Calculated properties

When SiH3(NMe2) adsorbed on hydroxylated monoclinic ZrO2(001), with 7.5 bridging OH per nm² (coverage 0.93 per nm², intact) is calculated with r²SCAN+rVV10 (remark: at best metastable, as a reacted form is lower in r2SCAN+rVV10), the d_min(H_ads-Zr_surf) is 2.02 Å, the d_min(Si_ads-O_surf) is 1.72 Å, the smallest H-acceptor separation among surface-donated O-H···N hydrogen bonds is 1.68 Å, the largest-magnitude change in Si-H bond length on adsorption (signed) is 0.221 Å, the largest-magnitude change in Si-N bond length on adsorption (signed) is 0.049 Å and the largest-magnitude change in C-N bond length on adsorption (signed) is 0.013 Å.